Crystal & Space group & System & Method & Remark & Result \\
\hline
an isolated pair of neutral Cl and K atoms & - & lowest electronic state found, relative to the separate atoms & scalar-relativistic Hartree-Fock & not checked against measurements & potential energy of interaction with the atoms 1.6 Å apart 11.67 eV; potential energy of interaction with the atoms 1.8 Å apart 4.319 eV; potential energy of interaction with the atoms 2 Å apart 0.242 eV; potential energy of interaction with the atoms 2.2 Å apart -1.851 eV \\
NbOI$_{2}$-structured monolayer NbOBr$_{2}$ & - & under +1% biaxial strain, relaxed from a polar initial structure & r2SCAN+rVV10 & not checked against measurements & distance from 6-fold coordinated niobium to the nearest oxygen atom 1.81 Å; largest Nb-O separation within the 6-atom coordination shell of Nb 2.10 Å; distance from 6-fold coordinated niobium to the nearest bromine atom 2.59 Å; largest Nb-Br separation within the 6-atom coordination shell of Nb 2.69 Å \\
the reaction Ru(C6H6)(chd)(g) + 3 CH3OH(g) → Ru(s) + 2 cyclo[CH2CH2CH2CH2CHCH](g) + 3 HCHO(g) & - & chd: 1,3-cyclohexadiene & optB88-vdW//rev-vdW-DF2 & this method missed its lab check, putting depositions too far uphill & electronic reaction energy ΔE$_{r}$ 0.03 eV; Gibbs free energy change at 200 °C for gaseous reactants and products each at 1 bar -0.81 eV; Gibbs free energy change at 300 °C for gaseous reactants and products each at 1 bar -0.94 eV; Gibbs free energy change at 400 °C for gaseous reactants and products each at 1 bar -1.07 eV \\
Ge(110):H (1 H per top Ge) & - & etch step (*Ge)(*GeH)2GeH + HBr(g) → (*Ge)(*GeH)GeHBr + *GeH2 (HBr breaking the Ge-Ge chain bond), computational cell spanning 1.36 nm² in the surface plane & transition-state theory on r2SCAN+rVV10 & this method missed its lab check on barriers & log10(r/s⁻¹) for barrier crossing per vacant site from the gas at 1 Torr and 25 °C -22.5; log10(r/s⁻¹) for barrier crossing per vacant site from the gas at 1 Torr and 250 °C -11.4; log10(r/s⁻¹) for barrier crossing per vacant site from the gas at 1 Torr and 600 °C -5.4; log₁₀ of the surface reaction rate constant k (s⁻¹) from the adsorbed state at 25 °C -15.5; log₁₀ of the surface reaction rate constant k (s⁻¹) from the adsorbed state at 250 °C -3.6 \\
gas-phase dissociative ionization e⁻ + GeH(OMe) → GeH + OCH3⁺ (rearranged) + 2 e⁻ & - & - & PBE0-D3(BJ)//ωB97X-D3(BJ) & not checked against measurements & 0 K thermochemical limit for the reaction 10.97 eV \\
gas-phase C$_{2}$H$_{5}$Cl fragmenting into CH$_{2}$ClCH$_{2}$ and atomic hydrogen & - & parent molecule: chloroethane & r2SCAN-D4//ωB97X-D3(BJ) & not checked against measurements & bond cleavage energy at 0 K 4.06 eV \\
w-Al$_{0.75}$Sc$_{0.25}$N with Zn at 18.8% of the metal sites and charge-balancing vacancies at 6.25% of the N sites & - & fully relaxed, single Al$_{27}$Sc$_{12}$Zn$_{9}$N$_{45}$ SQS & DFT-LDA & the same calculation in r2SCAN+rVV10 missed its lab check & high-frequency dielectric constant perpendicular to the c axis 5.48; optical dielectric constant along the c-axis 5.89 \\
gas-phase reaction HfCpCl3 + cyclo[OSiH2OSiH2] → Hf(OSiH2OSiH2(cyclo[CHCHCHCHCH]))Cl3 & - & second reactant: a molecular model of a siloxane ring of two Si; surface modeled: silica & r2SCAN-D4//ωB97X-D3(BJ) & not checked against measurements & ΔH‡ (298 K, singlet path, vs. separated reactants) 54.7 kJ/mol \\
amorphous SiO$_{2}$ slab bearing 4.1 OH per square nanometer of surface & - & band of the Hf-N stretch of N bonded to two C and Hf (mixed with the rock of CH3 bonded to N; the 2nd highest in wavenumber of 3 such; one mode per cell) at the reacting site after the step O-H* + Hf(NEtMe)4 → O-Hf(NEtMe)3* + HNEtMe, cell covering 1.5 square nanometres & rev-vdW-DF2 & not checked against measurements; one small patch, and a learned potential made the glass; the product may have lower forms & surface-normal component of the infrared intensity per cell 0.8 km/mol \\
yttrium and niobium co-doped tetragonal-phase HfO$_{2}$ (P42/nmc), at 6.25% and 6.25% of cation sites, respectively & - & epitaxial constraint: polar phase (001), biaxial strain -2%, orientation of lowest energy for this phase, 1 SQS, Hf$_{28}$Y$_{2}$Nb$_{2}$O$_{64}$ & r2SCAN+rVV10 & the tetragonal cell is distorted, and is tetragonal only on average & V per cation 33.21 Å³; (σ$_{xx}$ + σ$_{yy}$)/2 with z along the plane normal, tensile positive -5.2 GPa \\
dissociative electron attachment to gas-phase AlCl(NiPr$_{2}$) producing AlCl⁻ and NiPr$_{2}$ & - & - & PBE0-D3(BJ)//ωB97X-D3(BJ) & not checked against measurements & 0 K thermochemical limit for the reaction 1.60 eV \\
amorphous 1:2:1 indium-gallium-zinc oxide & - & Ga atom (bonded to 5 O at 1.86 to 2.00 Å), quenched structure 3, no defects & r2SCAN with semicore states & such values missed their lab check; a learned potential made the glass & nuclear quadrupole coupling constant C_Q of ⁷¹Ga 15.6 MHz \\
gas-phase reaction Ti(OMe)4 + H2S → Ti(OMe)3(SH) + MeOH & - & - & transition-state theory on r2SCAN-D4//PBE0-D3(BJ) & not checked against measurements; the saddle lies below the separated products; the barrier from the reactants' complex may be much higher & decadic logarithm of the rate per molecule (s⁻¹) at T = 200 °C with 100 Pa of the co-reactant 0.1; decadic logarithm of the rate per molecule (s⁻¹) at T = 300 °C with 100 Pa of the co-reactant 0.5; decadic logarithm of the rate per molecule (s⁻¹) at T = 400 °C with 100 Pa of the co-reactant 0.8 \\
low-density a-InGaZnO$_{4}$ (ρ = 4.75 g/cm³) & - & O atom (of a hydroxyl; neighbours Ga at 1.81 Å (which has 4 O), Zn at 1.98 Å (4 O); H at 0.966 Å; 0.97 Å from the defect) at interstitial H (charge +1; as a hydroxyl; nearest metals Ga at 2.4 Å, Zn at 2.6 Å, Ga at 3.2 Å, In at 3.2 Å and Ga at 3.4 Å) & HSE06 on r2SCAN geometries & such values missed their lab check; a learned potential made the glass; includes a lasting rearrangement of the glass; the sign means little, as η is near 1 & ¹⁷O quadrupole coupling constant (C_Q) 7.59 MHz; EFG asymmetry parameter η 0.92 \\
c-silicon & - & interstitial O atom paired with substitutional Te, +2 charge state, slightly distorted from Cs to C1 symmetry & r2SCAN meta-GGA & - & average distance between the defect O and its 2 neighbouring Si atoms in a supercell of 64 lattice sites sampled at a single k-point 1.614 Å; total spin moment m$_{spin}$ 0 μ_B \\
molybdenum & #229 & freestanding 3 nm (100) film, 19-layer slab at 300 K, current in the [001] direction & r2SCAN meta-GGA & not checked against measurements & ballistic electrical conductance per unit transverse length 29.7 G₀/nm; conductance per unit cross-section in the ballistic limit 0.768 ×10¹⁵ S/m²; (G$_{bal}$/A)/(G$_{bal}$/A)_bulk 0.624; fraction of bulk conductivity at the same constant scattering time 0.413 \\
interstitial H in amorphous In-Zn oxide (In:Zn = 1:3) & - & mean over samples & DD-PBE0 + transition-state theory with r2SCAN prefactors & a learned potential made the glass; the activation energy is too high, to judge by measurements & defect diffusivity at 100 °C in charge state +1, as log10(D in cm²/s) -19.0; defect diffusivity at 200 °C in charge state +1, as log10(D in cm²/s) -15.2; defect diffusivity at 300 °C in charge state +1, as log10(D in cm²/s) -12.7; defect diffusivity at 400 °C in charge state +1, as log10(D in cm²/s) -11.0 \\
clean monoclinic HfO$_{2}$($\bar{1}$11) surface & - & O atom (in HO2; bonded to H and O, and to Hf of the surface) of reacted H2O2 (split into HO2 (on Hf) and H (on O)), surface coverage 0.76 nm⁻² & r2SCAN ΔSCF on r2SCAN+rVV10 geometries & not checked against measurements; other products may be lower; less sure, as electrons probably drifted into a level that the hole pulls down & shift in oxygen 1s binding energy from that of oxygen bonded to hydrogen and oxygen in H$_{2}$O$_{2}$ vapor -2.11 eV; final-state (screening) part of the O 1s shift (relative to O bonded to H and O in gaseous H2O2) -2.94 eV \\
polar orthorhombic (Pca21) ZrO2 with Mg on 3.12% of the cation sites and compensating vacancies on 1.56% of the O sites & - & clamped to the polar phase's (001) plane at -3% biaxial strain, in its own lowest orientation, one quasi-random Zr31MgO63 cell & r2SCAN meta-GGA & not checked against measurements & shortest lattice parameter of the pseudocubic cell 4.918 Å; second-longest pseudocubic lattice parameter 5.119 Å; longest pseudocubic lattice constant 5.336 Å \\
amorphous 4:2:3 indium-gallium-zinc oxide & - & O atom (bonded to 1 In, 1 Ga and 1 Zn at 1.79 to 2.03 Å), quenched structure 6, no defects & r2SCAN with semicore states & such values missed their lab check; a learned potential made the glass & ¹⁷O quadrupole coupling constant (C_Q) 5.85 MHz \\
amorphous 4:1:1 indium-gallium-zinc oxide & - & In atom (bonded to 4 O; 3.72 Å from the defect) at an O vacancy holding one H (charge +1; as H on metal; the missing O was bonded to 2 In, 1 Ga and 1 Zn; nearest metals In at 2.1 Å, Ga at 2.1 Å, In at 2.2 Å, Zn at 2.4 Å and Zn at 3.4 Å) & HSE06 on r2SCAN geometries & such values missed their lab check, which had only other elements; a learned potential made the glass & QCC C_Q for In-115 -240 MHz \\
atomic Cu adsorbed on Al-terminated θ-CuAl2(001) precovered with 2.7 Al per nm² & - & 1.46 nm² of surface per periodic cell & rev-vdW-DF2 & this method missed its lab check on clean surfaces; the surface itself rearranges & adsorption energy relative to that on the clean surface (positive = destabilized) -0.58 eV \\
amorphous Si$_{3}$N$_{4}$ surface with 4.3 NH$_{2}$ nm⁻² and 4.3 NH nm⁻² & - & reaction [C2H3O2]* + Mo(cht)(CO)3 → [C2H3O2]Mo(cht)(CO)2* + CO (Mo(cht)(CO)3 = tricarbonyl(cycloheptatriene)molybdenum) at a full inhibitor layer of acetic acid (bound by AcOH + NH2* → C2H3O2* + NH3; 4.3 per nm²), less one molecule per cell,, surface cell area 1.16 nm², p = 10 Pa & transition-state theory on optB88-vdW//r2SCAN+rVV10 & not checked against measurements; an unconfirmed saddle; its edge-sharing tetrahedra may be unusually reactive; one patch of a glass that a learned potential made; the slab has a lower form; with estimated vibrations & Arrhenius E$_{a}$ of the reaction from the adsorbed state at 250 °C 1.57 eV; log10 of the rate constant from the adsorbed state in s⁻¹ at 250 °C -2.4; log10(k_−1/s⁻¹) for the reverse step at 250 °C 6.1; log10 of the reaction probability at 250 °C -11.3 \\
third intermediate in the aqueous cleavage of the Si-O bond of SiF3-OB(OH)3⁻ (a cluster model of borosilicate glass) by water (helped by H3PO4) & - & 3 further explicit waters, etchant at 1 mol/L, associative path; at this point: adduct & B3LYP-D4/C-PCM & - & Si(central)–O(leaving) bond length 1.863 Å \\
rutile GeO2 & P42/mnm & F on O's site next to N on O's site, in its lowest form at each charge & HSE06 hybrid DFT & the supercell may bias an open shell's anisotropy; not checked against measurements & formation enthalpy change ΔH$_{f}$ of the defect (q = +1, E$_{F}$ = E$_{VBM}$) at -1.5% hydrostatic volumetric strain 87 meV; formation enthalpy change ΔH$_{f}$ of the defect (q = +1, E$_{F}$ = E$_{VBM}$) at +1.5% hydrostatic volumetric strain -88 meV; formation enthalpy change of the defect in charge state +1 with -2% equibiaxial strain in the (001) plane, Fermi energy at the valence-band edge 113 meV; formation enthalpy change of the defect in charge state +1 with +2% equibiaxial strain in the (001) plane, Fermi energy at the valence-band edge -132 meV; ΔE$_{f}$ (q = +1, E$_{F}$ = E$_{VBM}$) at -1% strain under uniaxial stress along [100] 9 meV; ΔE$_{f}$ (q = +1, E$_{F}$ = E$_{VBM}$) at +1% strain under uniaxial stress along [100] -24 meV \\
the gas-phase reaction AlCl2(OiPr) → AlCl2 + OiPr & - & - & a collision-limit estimate on PBE0-D3(BJ) & not checked against measurements & log10 k$_{∞}$ (s⁻¹), upper bound, 200 °C -30.1; log10 k$_{∞}$ (s⁻¹), upper bound, 300 °C -21.4; log10 k$_{∞}$ (s⁻¹), upper bound, 400 °C -15.2 \\
zirconium nitride & #225 & vacancy-assisted Ru migration, substitutional on the N site, paired with a N vacancy, chemical potentials limited by the elemental phases or spontaneous vacancy formation, competing compounds neglected & RPBE on r2SCAN geometries & the same calculation in r2SCAN missed its lab check; diffusion in real samples may be far faster & activation energy of diffusion with equilibrium vacancies, Zr-rich 2.81 eV; activation energy of diffusion with equilibrium vacancies, N-rich 4.78 eV \\
gas-phase reaction [BBr3]2 → 2 BBr3 & - & - & ωB97M-V//PBE0-D3(BJ) & not checked against measurements; the dimer is a loose pair & ΔH$_{diss}$ at 298 K 10.4 kJ/mol; Gibbs free energy of reaction at 298 K and 1 bar -31 kJ/mol; Gibbs free energy of reaction at 500 K and 1 bar -64 kJ/mol; Gibbs free energy of reaction at 700 K and 1 bar -98 kJ/mol \\
gaseous CoCl(OH)⁺ & - & quintet, cation of: chloro(hydroxo)cobalt & ωB97X-D3(BJ) & - & cobalt–chlorine distance 2.026 Å; cobalt–oxygen distance 1.676 Å; chlorine–cobalt–oxygen angle 180 degrees \\
Zn/Si co-doped rocksalt GaN with 25% Zn and 25% Si on the cation sites & - & fully relaxed, single Ga$_{24}$Zn$_{12}$Si$_{12}$N$_{48}$ SQS & r2SCAN meta-GGA & not checked against measurements & lattice parameter a 4.203 Å \\
amorphous 3:1:2 indium-gallium-zinc oxide & - & O atom (bonded to 2 In and 1 Ga at 1.85 to 2.22 Å), quenched structure 7, no defects & r2SCAN with semicore states & such values missed their lab check; a learned potential made the glass & ¹⁷O quadrupole coupling constant (C_Q) 4.82 MHz \\
an isolated pair of neutral In and Lu atoms & - & lowest electronic state found, relative to the separate atoms & scalar-relativistic r2SCAN & not checked against measurements & potential energy of interaction with the atoms 0.9 Å apart 408.7 eV; potential energy of interaction with the atoms 1 Å apart 255.8 eV; potential energy of interaction with the atoms 1.1 Å apart 165.5 eV; potential energy of interaction with the atoms 1.2 Å apart 109.1 eV; potential energy of interaction with the atoms 1.3 Å apart 72.79 eV; potential energy of interaction with the atoms 1.4 Å apart 49.00 eV \\